DFT results

Q: What does DFT-r2SCAN give for Mg4 Ni1 Rh3 in R-3m?
A: The unit-cell edge length a is 4.343 Å and the unit-cell parameter c is 21.28 Å.

Task: estimate the MACE-MPA-0 (machine-learned potential) result for Co5 Ir1 La2 Rh4 in C2/m.
Answer: G_VRH 51.45 GPa, Young's modulus E in the Hill approximation 137.8 GPa, highest phonon frequency at q = 0 for the cell used in the calculation 236.8 1/cm, energy relative to the composition-weighted average of LaIr3Rh2 and LaCo3Rh2 in their P6/mmm forms -6.550 meV per atom, polycrystalline Poisson's ratio ν (Hill average) 0.340 and longitudinal wave velocity of the polycrystalline aggregate 4.607 km/s

Task: estimate the DFT-r2SCAN result for the point defect N_i^0 in Sb1 Si1 V1 in P4/nmm (24-site supercell).
Answer: density of states within about 0.4 eV of the Fermi energy 0.354 states/eV per atom

Q: What does DFT-r2SCAN give for Ti3CoZn2 in P4/mmm (remark: doubtful: the cells may be in different spin or electronic states, so their differences needn't come from the stated change)?
A: The density of states within about 0.4 eV of the Fermi energy is 0.891 states/eV per atom.

Q: What does DFT-PBEsol give for Ca2 P1 Sb2 Sc2 in I4/mmm?
A: The lowest zone-center optical phonon frequency (negative if imaginary) is 72.21 1/cm.

Q: What does DFT-PBEsol give for NiSe2V2O10 in P-1?
A: The largest local spin magnetic moment μ_spin is 1.479 Bohr magnetons.

Task: estimate the PET-OMAD-S (machine-learned potential) result for Zn4P2SbAs5 in Cm.
Answer: average volume per atom 22 Å3/atom

Task: estimate the DFT-PBEsol result for In3 P2 Sb1 in Pmm2.
Answer: ΔHf -0.1 eV per atom

Task: estimate the DFT (LDA) result for the point defect Vac_Sn^0 (site 2 of 4) in C1 Ge7 Si4 Sn4 in Pm (32-site supercell).
Answer: density of states within about 0.4 eV of the Fermi energy 0.223 states/eV per atom

Q: What does DFT-HSE06 give for the point defect O_i^0 in ordered Sn0.125Ge0.125Si0.75 in P3m1 (32-site supercell)?
A: The calculated max. energy gap near EF is 0.324 eV and the calculated HOMO-LUMO gap is 0.324 eV.

Q: What does r²SCAN+D3(BJ) give for the point defect P_S (6-fold site) in ikunolite (Bi4S3) (sublattice concentration 1/12)?
A: The substitution energy is 1.0 eV.

Q: What does DFT (LDA) give for the point defect Li_i^0 in ordered Sn0.1875Si0.8125 in Cm (Si-rich environment, 32 atoms per supercell) (remark: doubtful: it includes the strain energy of another functional's geometry)?
A: The formation enthalpy is -0.1 eV.

Task: estimate the DFT-PBEsol result for the point defect Sr_Ca^0 in Ca1 N4 Sr2 W1 in Pmn21 (32-site supercell).
Answer: calculated max. energy gap near EF 2.166 eV and calculated HOMO-LUMO gap 2.166 eV

Task: estimate the MACE-MPA-0 (machine-learned potential) result for a neutral Te-on-Sb antisite in a sheet of MnSbTe (36-atom cell, from the pure elements).
Answer: formation enthalpy -0.7 eV

Q: What does WC give for the point defect Te_S (site 4 of 4) in Mg1 S2 Se1 Zn2 in P3m1 (sublattice concentration 1/16)?
A: The calculated max. energy gap near EF is 1.757 eV and the calculated HOMO-LUMO gap is 1.757 eV.

Task: estimate the DFT-HSE06 result for the (110) surface of Ba2As in Fm-3m (10.9 Å film) (remark: doubtful: it includes the strain energy of another functional's geometry).
Answer: γ_surf 0.4 J m-2